Simulation summary

Crystal & Symmetry & System & Method & Result & expt. \\
\hline
CuFeO(AsO4) & C2/c, monoclinic & - & r2SCAN+rVV10 & crystallographic density Dx 4.88 g cm⁻³; signed distance to the hull of all other phases (positive above) 51 meV atom⁻¹; cohesive energy (E_coh) 4.59 eV atom⁻¹ & - \\
Ca2MgN2 & I4/mmm & - & DFT (r2SCAN) & crystallographic density Dx 2.60 g cm⁻³; cohesive energy (E_coh) 3.89 eV atom⁻¹; electronic DOS g(EF) 0.013 per eV per atom & - \\
FeCoNiP & I-4, tetragonal & - & DFT (r2SCAN) & crystallographic density Dx 7.78 g cm⁻³; signed distance to the hull of all other phases (positive above) 61 meV atom⁻¹; cohesive energy (E_coh) 4.71 eV atom⁻¹; electronic DOS g(EF) 0.41 per eV per atom & - \\
CaFeO2Cl & C2/m, monoclinic & - & r2SCAN+U & crystallographic density Dx 3.32 g cm⁻³ & - \\
HgAl2S4 & I-4, tetragonal & - & DFT (r2SCAN) & crystallographic density Dx 3.99 g cm⁻³; signed distance to the hull of all other phases (positive above) -32 meV atom⁻¹; cohesive energy (E_coh) 3.77 eV atom⁻¹ & density 4.11 g/cm³ (tetragonal, chalcopyrite type, X-ray density) \\
Y2Pt2Bi & P4/mbm, tetragonal & - & DFT-PBE & crystallographic density Dx 11.16 g cm⁻³; signed distance to the hull of all other phases (positive above) 50 meV atom⁻¹; cohesive energy (E_coh) 5.48 eV atom⁻¹; electronic DOS g(EF) 0.46 per eV per atom & - \\
Rh2UO6 & P42/mnm, tetragonal & - & DFT (r2SCAN) & crystallographic density Dx 8.43 g cm⁻³; signed distance to the hull of all other phases (positive above) -44 meV atom⁻¹; cohesive energy (E_coh) 5.70 eV atom⁻¹ & - \\
CaPb4Te5 & I4/mmm, tetragonal & - & r2SCAN+rVV10 & crystallographic density Dx 7.39 g cm⁻³; signed distance to the hull of all other phases (positive above) 7 meV atom⁻¹; cohesive energy (E_coh) 3.48 eV atom⁻¹ & - \\
GdYAl2O6 & P21/m, monoclinic & - & DFT (r2SCAN) & crystallographic density Dx 6.40 g cm⁻³; signed distance to the hull of all other phases (positive above) 2 meV atom⁻¹; cohesive energy (E_coh) 6.84 eV atom⁻¹ & - \\
Ta3Ni3OsB & Cmcm, orthorhombic & - & DFT-PBE & crystallographic density Dx 14.47 g cm⁻³; signed distance to the hull of all other phases (positive above) 18 meV atom⁻¹; cohesive energy (E_coh) 7.11 eV atom⁻¹; electronic DOS g(EF) 0.45 per eV per atom & - \\
Zr2CuP & P21/m & - & DFT-PBEsol & crystallographic density Dx 6.49 g cm⁻³; electronic DOS g(EF) 0.58 per eV per atom & - \\
Rb2PdI2Br4 & I4/mmm, tetragonal & - & DFT-PBE & crystallographic density Dx 4.32 g cm⁻³; signed distance to the hull of all other phases (positive above) 17 meV atom⁻¹; cohesive energy (E_coh) 2.41 eV atom⁻¹ & - \\
Tl2GeTeO6 & P-31c, trigonal & no spin & r2SCAN+rVV10 & crystallographic density Dx 7.16 g cm⁻³; cohesive energy (E_coh) 4.17 eV atom⁻¹ & - \\
CsHgF3 & P4/mmm, tetragonal & - & DFT (r2SCAN) & crystallographic density Dx 6.68 g cm⁻³; signed distance to the hull of all other phases (positive above) 46 meV atom⁻¹; cohesive energy (E_coh) 2.91 eV atom⁻¹ & - \\
Hg2SnF6 & R-3 & - & DFT (r2SCAN) & crystallographic density Dx 7.00 g cm⁻³; signed distance to the hull of all other phases (positive above) 67 meV atom⁻¹; cohesive energy (E_coh) 3.11 eV atom⁻¹ & - \\
TiSnS3 & Pnma, orthorhombic & - & r2SCAN+rVV10 & crystallographic density Dx 3.87 g cm⁻³; cohesive energy (E_coh) 4.61 eV atom⁻¹ & - \\
Rb2O2 & Immm, orthorhombic & - & DFT (r2SCAN) & crystallographic density Dx 3.81 g cm⁻³; signed distance to the hull of all other phases (positive above) -96 meV atom⁻¹; cohesive energy (E_coh) 2.92 eV atom⁻¹ & density 3.65 g/cm³ (orthorhombic) \\
TlI3 & Pmma, orthorhombic & - & r2SCAN+rVV10 & crystallographic density Dx 5.98 g cm⁻³; cohesive energy (E_coh) 1.98 eV atom⁻¹ & - \\
CuVF7 & P21/m & - & r2SCAN+U & crystallographic density Dx 3.25 g cm⁻³; signed distance to the hull of all other phases (positive above) 53 meV atom⁻¹ & - \\
OsIn2Ga & P42/mnm, tetragonal & - & DFT-PBE & crystallographic density Dx 9.34 g cm⁻³; signed distance to the hull of all other phases (positive above) 22 meV atom⁻¹; cohesive energy (E_coh) 3.98 eV atom⁻¹ & - \\
Ag3VO4 & R-3, rhombohedral & - & DFT (r2SCAN) & crystallographic density Dx 6.53 g cm⁻³; cohesive energy (E_coh) 4.28 eV atom⁻¹ & - \\
Cu2NiO3 & Pmmn, orthorhombic & - & DFT (r2SCAN) & crystallographic density Dx 6.64 g cm⁻³; cohesive energy (E_coh) 4.35 eV atom⁻¹ & - \\
NbVO4 & I41md, tetragonal & - & DFT-PBE & crystallographic density Dx 5.17 g cm⁻³; signed distance to the hull of all other phases (positive above) 12 meV atom⁻¹; cohesive energy (E_coh) 6.64 eV atom⁻¹; electronic DOS g(EF) 0.42 per eV per atom & - \\
GdNi5 & P6/mmm, hexagonal & - & DFT (r2SCAN) & crystallographic density Dx 9.35 g cm⁻³; signed distance to the hull of all other phases (positive above) -37 meV atom⁻¹; cohesive energy (E_coh) 4.82 eV atom⁻¹; electronic DOS g(EF) 0.71 per eV per atom & density 9.07 g/cm³ (CaCu5 type, X-ray density from lattice constants) \\